First-principles data

YZrCu (space group P4/nmm) by MACE-MPA-0 (machine-learned potential) → Voigt–Reuss–Hill shear modulus 19.27 GPa, modulus of elasticity (Hill average) 53.06 GPa, elastic stiffness coefficient c11 82.99 GPa, elastic stiffness coefficient c12 66.81 GPa, elastic stiffness coefficient c13 65.29 GPa, elastic stiffness coefficient c33 86.43 GPa